First-principles data

Formula & Case & Theory & Remark & Result \\
\hline
methylated amorphous SiO$_2$ as a model for SiOCH, with 2.8 Si–CH$_3$ nm⁻² and 1.4 OH nm⁻² & H2 adsorbed on a full inhibitor layer of hexafluoroacetylacetone (enol) (bound by Hhfac + OH* → C5HO2F6* + H2O; 0.7 per nm²), 1.45 nm² cell & transition-state theory on ωB97M-V//r2SCAN+rVV10 & r2SCAN+rVV10 missed its lab check on layers' densities and losses; one patch of a glass that a learned potential made; the slab may have a lower form & log10(k$_{des}$/s⁻¹) for molecular desorption at 150 °C 12.6; log10(k$_{des}$/s⁻¹) for molecular desorption at 250 °C 12.5; log10(k$_{des}$/s⁻¹) for molecular desorption at 350 °C 12.5; log10(k$_{des}$/s⁻¹) for molecular desorption at 450 °C 12.4 \\
bare Mo(110) surface & Mo(CO)6 adsorbed on a full inhibitor layer of butanal (bound by butanal → C4H7O* + ½ H2; 5.9 per nm²), less one molecule per cell,, 1.54 nm² cell & transition-state theory on optB88-vdW//r2SCAN+rVV10 & not checked against measurements; with estimated vibrations & log10(k$_{des}$/s⁻¹) for molecular desorption at 150 °C 11.1; log10(k$_{des}$/s⁻¹) for molecular desorption at 250 °C 12.2; log10(k$_{des}$/s⁻¹) for molecular desorption at 350 °C 12.8 \\
bare Ru(0001) surface & methoxo(methyl)bis(methylcyclopentadienyl)hafnium adsorbed on a full inhibitor layer of 3-hexyne (bound by hexyne → C6H9* + ½ H2; 3.2 per nm²), less one molecule per cell,, 1.57 nm² cell & transition-state theory on optB88-vdW//r2SCAN+rVV10 & not checked against measurements; with estimated vibrations & log10(k$_{des}$/s⁻¹) for molecular desorption at 150 °C 10.5; log10(k$_{des}$/s⁻¹) for molecular desorption at 250 °C 12.1 \\
a-Si$_3$N$_4$ surface bearing 4.3 NH$_2$ groups and 4.3 NH groups per nm² & tetraisopropoxohafnium adsorbed on a full inhibitor layer of acetic acid (bound by AcOH + NH2* → C2H3O2* + NH3; 4.3 per nm²), 1.16 nm² cell & transition-state theory on optB88-vdW//r2SCAN+rVV10 & not checked against measurements; crowded by its periodic images; one patch of a glass that a learned potential made; the slab has a lower form; with estimated vibrations & log10(k$_{des}$/s⁻¹) for molecular desorption at 150 °C 7.6; log10(k$_{des}$/s⁻¹) for molecular desorption at 250 °C 10.6; log10(k$_{des}$/s⁻¹) for molecular desorption at 350 °C 12.7 \\
clean TiN(100) surface & tricarbonyl(1,3-cyclohexadiene)ruthenium adsorbed on a full inhibitor layer of pyridine (bound by pyridine → C5H4N* + ½ H2; 4.5 per nm²), 1.78 nm² cell & transition-state theory on optB88-vdW//r2SCAN+rVV10 & not checked against measurements; its electronic state is in doubt; with estimated vibrations & log10(k$_{des}$/s⁻¹) for molecular desorption at 150 °C 11.4; log10(k$_{des}$/s⁻¹) for molecular desorption at 250 °C 12.7 \\
bare W(110) surface & Mo(CO)6 adsorbed on a full inhibitor layer of ethanol (bound by EtOH → C2H5O* + ½ H2; 6.7 per nm²), 1.48 nm² cell & transition-state theory on r2SCAN+rVV10 & not checked against measurements; it binds more strongly between the inhibitors; with estimated vibrations & log10(k$_{des}$/s⁻¹) for molecular desorption at 150 °C 12.7 \\
amorphous Al2O3 with 7.2 OH per nm² & H2 adsorbed on a full inhibitor layer of ethanethiol (bound by EtSH + OH* → C2H5S* + H2O; 4.5 per nm²), 1.11 nm² cell & transition-state theory on rev-vdW-DF2//r2SCAN+rVV10 & r2SCAN+rVV10 missed its lab check on layers' densities and losses; one patch of a glass that a learned potential made; the slab has a lower form & log10(k$_{des}$/s⁻¹) for molecular desorption at 350 °C 13.1; log10(k$_{des}$/s⁻¹) for molecular desorption at 450 °C 13.0 \\
bare Cu(111) surface & (cyclopentadienyl)tris(dimethylamido)hafnium adsorbed on a full inhibitor layer of methanethiol (bound by MeSH → CH3S* + ½ H2; 6.1 per nm²), 1.48 nm² cell & transition-state theory on rev-vdW-DF2//r2SCAN+rVV10 & not checked against measurements; with estimated vibrations & log10(k$_{des}$/s⁻¹) for molecular desorption at 150 °C 12.9 \\
H-terminated Si(110) (one H per top-layer Si atom) & PH3 adsorbed, 1.25 nm² cell & transition-state theory on rev-vdW-DF2//r2SCAN+rVV10 & not checked against measurements & log10(k$_{des}$/s⁻¹) for molecular desorption at 150 °C 12.8; log10(k$_{des}$/s⁻¹) for molecular desorption at 250 °C 13.0; log10(k$_{des}$/s⁻¹) for molecular desorption at 350 °C 13.0; log10(k$_{des}$/s⁻¹) for molecular desorption at 450 °C 13.0 \\
non-crystalline HfO$_2$ with 6.7 surface OH groups per square nanometer & bis(cyclopentadienyl)dimethylhafnium adsorbed on a full inhibitor layer of acetylacetone (enol) (bound by Hacac + OH* → C5H7O2* + H2O; 3.3 per nm²), 1.19 nm² cell & transition-state theory on rev-vdW-DF2//r2SCAN+rVV10 & not checked against measurements; one patch of a glass that a learned potential made; with estimated vibrations & log10(k$_{des}$/s⁻¹) for molecular desorption at 150 °C 12.4 \\
hydroxylated m-ZrO$_2$($\bar{1}$11) slab carrying 4.5 bridging OH per nm² & tetrakis(dimethylamido)hafnium adsorbed on a full inhibitor layer of acetylacetone (enol) (bound by Hacac + OH* → C5H7O2* + H2O; 3.0 per nm²), 1.33 nm² cell & transition-state theory on ωB97M-V//r2SCAN+rVV10 & not checked against measurements; with estimated vibrations & log10(k$_{des}$/s⁻¹) for molecular desorption at 150 °C 12.2 \\